Calculated properties

Calculations on LiMn2Se2S (Cc) with DFT (r2SCAN) yield a largest atom-resolved magnetic moment of 3.99 μB, a saturation magnetization of 0.76 T, a spin polarization ratio at the Fermi energy (absolute value) of 100 % and an energy by which FM order is favored over the best competing order of 6 meV per magnetic atom.
With r²SCAN+U+rVV10, we obtain for WTe2Cl6 (P-1) (remark: the magnetic order is undecided) a largest atom-resolved magnetic moment of 0.61 μB, a saturation magnetization of 0.00 T and an energy by which FM order is favored over the best competing order of 0.0 meV per magnetic atom.
With DFT (r2SCAN), we obtain for Fe2CoAs (P4/mmm) a largest atom-resolved magnetic moment of 2.98 μB, a saturation magnetization of 1.79 T, a spin polarization ratio at the Fermi energy (absolute value) of 62 % and an energy by which FM order is favored over the best competing order of 5 meV per magnetic atom.
Calculations on Ba2CoH5 (I4mm) with DFT (r2SCAN) yield a largest atom-resolved magnetic moment of 0.54 μB, a saturation magnetization of 0.00 T and an energy by which FM order is favored over the best competing order of -20 meV per magnetic atom.
With PBE+U, we obtain for CoMnO3 (R-3) a largest atom-resolved magnetic moment of 2.79 μB, a saturation magnetization of 0.00 T and an energy by which FM order is favored over the best competing order of -23 meV per magnetic atom. When it is measured, the saturation magnetisation is 0.161 T (ilmenite, 298 K).
Calculations on AgF4 (I4/mmm) with DFT (PBE) yield a largest atom-resolved magnetic moment of 0.12 μB, a saturation magnetization of 0.05 T, a spin polarization ratio at the Fermi energy (absolute value) of 80 % and an energy by which FM order is favored over the best competing order of 5 meV per magnetic atom.
Calculations on LiAg3Mn2O6 (C2/m) with DFT (PBE) yield a largest atom-resolved magnetic moment of 2.39 μB, a saturation magnetization of 0.00 T and an energy by which FM order is favored over the best competing order of -22 meV per magnetic atom.
Calculations on Tl3CuF6 (C2/m) with DFT (r2SCAN) yield a largest atom-resolved magnetic moment of 1.13 μB, a saturation magnetization of 0.00 T and an energy by which FM order is favored over the best competing order of -36.7 meV per magnetic atom.
Calculations on MoMnAs2 (P63/mmc) with DFT (r2SCAN) yield a largest atom-resolved magnetic moment of 3.81 μB, a saturation magnetization of 0.00 T, a spin polarization ratio at the Fermi energy (absolute value) of 0.0 % and an energy by which FM order is favored over the best competing order of -188 meV per magnetic atom.
Calculations on PbMn19O20 (I4/m) with r²SCAN+U (remark: the magnetic order is undecided) yield a largest atom-resolved magnetic moment of 4.28 μB, a saturation magnetization of 0.13 T and an energy by which FM order is favored over the best competing order of -50 meV per magnetic atom.
With r²SCAN+U, we obtain for Bi2FeAlO6 (P21/c) a largest atom-resolved magnetic moment of 4.01 μB, a saturation magnetization of 0.00 T and an energy by which FM order is favored over the best competing order of -8.8 meV per magnetic atom.
Calculations on CsFeF4 (I-42m) with DFT (r2SCAN) yield a largest atom-resolved magnetic moment of 3.78 μB, a saturation magnetization of 0.41 T and an energy by which FM order is favored over the best competing order of 0.0 meV per magnetic atom.
With r²SCAN+U+rVV10, we obtain for Mn7S2Cl10 (P2/m) (remark: the magnetic order is undecided) a largest atom-resolved magnetic moment of 4.50 μB, a saturation magnetization of 0.70 T and an energy by which FM order is favored over the best competing order of -17 meV per magnetic atom.
With DFT (r2SCAN), we obtain for CaAlRuO5 (C2/c) a largest atom-resolved magnetic moment of 1.46 μB, a saturation magnetization of 0.00 T and an energy by which FM order is favored over the best competing order of -116 meV per magnetic atom.
Calculations on Cr3OsO6(OH)2 (C2/m) with DFT (r2SCAN) yield a largest atom-resolved magnetic moment of 2.46 μB.
Calculations on CsMnPO4 (P-3) with DFT (r2SCAN) yield a largest atom-resolved magnetic moment of 4.00 μB, a saturation magnetization of 0.00 T and an energy by which FM order is favored over the best competing order of -5 meV per magnetic atom.